Computed values

Task: estimate the DFT (r2SCAN) result for tetragonal NiIn$_3$ intermetallic (P4$_2$/mnm, #136).
Answer: electronic DOS in a window of about ±0.4 eV centered on the Fermi energy 0.460 states/eV per atom

Task: estimate the r²SCAN+rVV10 result for Mg3Tl4Al2 (C2/m).
Answer: electronic DOS in a window of about ±0.4 eV centered on the Fermi energy 0.364 states/eV per atom

Task: estimate the DFT (r2SCAN) result for S on the N site (site 1 of 5) in rhombohedral C$_2$Cr$_3$Hf$_4$N$_5$ (R3m, #160) (6.67% S doping) (remark: doubtful: the cells may differ in a second way, such as a distortion that only some of them made, so their differences needn't come from the stated change).
Answer: electronic DOS in a window of about ±0.4 eV centered on the Fermi energy 0.302 states/eV per atom, spin polarisation near the Fermi level 30.29 %, total spin magnetic moment of the cell 24.12 μ_B and maximum site-projected spin moment 2.612 μ_B

Q: What does DFT (r2SCAN) give for NbRuCoAg (Pmmm)?
A: The electronic DOS in a window of about ±0.4 eV centered on the Fermi energy is 0.553 states/eV per atom, the spin polarisation near the Fermi level is -16.86 %, the Hill shear modulus is 94.82 GPa, the E$_{VRH}$ is 244.2 GPa, the maximum site-projected spin moment is 1.497 μ_B and the ν$_H$ is 0.288.